Calculated properties

Compound, Space group, Case, Theory, Remark, Result
AlF₃ adsorbed on the Ir(111) surface, -, -, rev-vdW-DF2, this method missed its lab check, "adsorption energy E_ads (negative = bound) -1.23 eV; ΔEf (vs. Al(s), HF(g), H₂(g)) -4.96 eV"
ScAl₇N₈, Cm, "cobalt interstitial, ordered compound, μi set to the pure elements", rev-vdW-DF2 with HSE06 band edges, a lower state may be missing; not checked against measurements, formation energy with the Fermi level at midgap 4.54 eV; stable charge state q at midgap EF 1 e
alpha-Al₂O₃, R3̄c, calcium at the aluminum position, HSE06 hybrid DFT, -, "closest calcium–oxygen distance, charge state +1 2.08 Å; off-centre displacement of the Ca atom at charge +1 0.31 Å; closest calcium–oxygen distance, charge state 0 2.07 Å; off-centre displacement of the Ca atom at charge 0 0.30 Å; closest calcium–oxygen distance, charge state -1 2.06 Å; off-centre displacement of the Ca atom at charge -1 0.26 Å"
the gas-phase dissociative ionization e⁻ + SnCl(OMe) → Sn(OMe)⁺ + Cl + 2 e⁻, -, -, r²SCAN-D4//ωB97X-D3(BJ), not checked against measurements, thermodynamic threshold energy at 0 K 10.69 eV
COOH* fragmentation step giving CO* + OH* on an Pt(111) slab, -, -, harmonic transition-state theory on r²SCAN+rVV10//rev-vdW-DF2, the same calculation in rev-vdW-DF2 missed its lab check on barriers, base-10 logarithm of the forward reaction rate constant in s⁻¹ at 200 °C 7.1; base-10 logarithm of the forward reaction rate constant in s⁻¹ at 300 °C 8.2; base-10 logarithm of the forward reaction rate constant in s⁻¹ at 400 °C 9.0; base-10 logarithm of the per-site reverse rate constant in s⁻¹ at 300 °C and unit coverages 8.1
hcp Ru, P6₃/mmc, "tin-vacancy complex, most stable configuration on the diffusion path", RPBE, a rival form or path lies close; the same calculation in PBEsol missed its lab check, V_rel 2.2 Å3
isolated slab with 5 metal-atom layers built from bulk P42/nmc ZrO₂ in the (110) orientation, -, "Miller indices referred to a 3.6 × 3.6 × 5.2 Å cell, clean surface, symmetry-constrained", r²SCAN+rVV10, not checked against measurements; keeps its phase only while its symmetry is held; the k-mesh can miss a band edge, "EA (bulk band edge, mean of both faces) 3.51 eV"
decomposition of surface-bound NH₃ to surface-bound NH₂ and H on Mo(110) with 7.1 coadsorbed F atoms per nm², -, lateral cell area: 1.12 nm², harmonic transition-state theory on optB88-vdW//rev-vdW-DF2, "the same calculation in rev-vdW-DF2 missed its lab check on clean surfaces' barriers; the barrier may be too high, as the path starts above the reactants' lowest state; the layer rearranges into a higher form than its reference, and a lower one may exist", base-10 logarithm of the forward reaction rate constant in s⁻¹ at 200 °C 3.2; base-10 logarithm of the forward reaction rate constant in s⁻¹ at 300 °C 4.9; base-10 logarithm of the forward reaction rate constant in s⁻¹ at 400 °C 6.1; base-10 logarithm of the per-site reverse rate constant in s⁻¹ at 300 °C and unit coverages 1.8
"bare Cu(111) versus hydroxylated monoclinic ZrO2(-111), with 4.5 bridging OH per nm²", -, "initial uptake of HfCl4 after the inhibitor trimethoxy(propyl)silane (100 Pa; a full layer wherever it stays), precursor at 10 Pa", transition-state theory on rev-vdW-DF2//r²SCAN+rVV10 (no better than guessing on published processes), "this method missed its lab check on sticking probabilities; first steps on ideal surfaces, not a film's selectivity; the limits are for a further step that takes 1 s or no time; this approach missed its lab check on selectivity; uptake on ZrO2 may be too low", "log10 uptake-rate ratio, Cu(111) over ZrO₂, at 150 °C (lower bound) 8.8; log10 uptake-rate ratio, Cu(111) over ZrO₂, at 250 °C (lower bound) 5.1; log10 uptake-rate ratio, Cu(111) over ZrO₂, at 350 °C (lower bound) 2.5; upper limit of log10 of the uptake rate on Cu(111) over that on ZrO₂ at 150 °C 17.6; upper limit of log10 of the uptake rate on Cu(111) over that on ZrO₂ at 250 °C 15.2; upper limit of log10 of the uptake rate on Cu(111) over that on ZrO₂ at 350 °C 13.5"
polar orthorhombic (Pca21) Hf0.5Zr0.5O2 with Sc on 3.12% of the cation sites and P on 3.12% of the cation sites, -, "stress-free, one quasi-random Hf15Zr15ScPO64 cell, single domain, axis 1 the long one and 3 along the polarization as counted from fluorite", DFT-LDA, not checked against measurements, elastic modulus C11 376 GPa; elastic modulus C22 373 GPa; elastic modulus C33 367 GPa; elastic modulus C23 136 GPa; elastic modulus C13 127 GPa; elastic modulus C12 152 GPa
gas-phase reaction SnF2 → SnF + F, -, -, ωB97M(2)//PBE0-D3(BJ), spin-orbit coupling is treated only roughly, ΔH_diss(298 K) of the bond 507.8 kJ/mol
the aqueous cleavage of the Ge-Ge bond of Ge(GeH3)(OH)2-GeH3 (a cluster model of germanium) by HF2⁻, -, "3 further explicit waters, etchant at 1 mol/L, associative path", ωB97M-V/SMD//B3LYP-D4, this method missed its lab check; a lower path may exist; ωB97M-V's barriers for Ge and SiGe are far above those from measured etch rates, "gas-phase electronic component of the free-energy barrier at 25 °C -21.1 kJ/mol; solvation contribution to the Gibbs free energy of activation (implicit solvent, 25 °C) 91.5 kJ/mol; ΔZPE term of the free-energy barrier ΔG‡ at 25 °C 7.2 kJ/mol; thermal enthalpy part of the Gibbs energy barrier at 25 °C 1.5 kJ/mol; entropic contribution (−TΔS‡) to the Gibbs free energy of activation at 25 °C 51.7 kJ/mol"
pair of neutral B and Cs atoms in vacuum, -, "lowest-lying state found, unrestricted orbitals", scalar-relativistic r²SCAN, -, mean-square total spin ⟨S²⟩ at a distance of 2 Å 2.03; mean-square total spin ⟨S²⟩ at a distance of 2.2 Å 2.02; mean-square total spin ⟨S²⟩ at a distance of 2.4 Å 2.01
amorphous InGaZnO₄, -, "O atom (bonded to 1 In and 2 Ga at 1.80 to 2.15 Å), undefected host, quenched structure no. 6", HSE06 on r²SCAN geometries, such values missed their lab check; a learned potential made the glass, nuclear quadrupole coupling constant C_Q of ¹⁷O 4.47 MHz
HfZrO4, Cmmm, "Gd on Zr's site, with the pure elements as reservoirs", rev-vdW-DF2 with HSE06 band edges, the guest's 4f shell is frozen; not checked against measurements, formation energy with the Fermi level at midgap 1.19 eV; stable charge state q at midgap EF -1 e
H₂SO₄-promoted aqueous-phase hydrolysis of the Si-O linkage in the Si(OH)₃-OSi(OH)₃ cluster representing SiO₂, -, "reactants plus 3 explicit H2O, preformed etchant complex conc. 1 M, associative mechanism", ωB97M-V/SMD//B3LYP-D4, this method missed its lab check, "Gibbs free energy barrier at 25 °C (largest rise from the reactants or any preceding minimum) 70.8 kJ/mol; log₁₀(k_TST/s⁻¹) per bond (25 °C, [preassociated etchant] = 1 M) 0.4"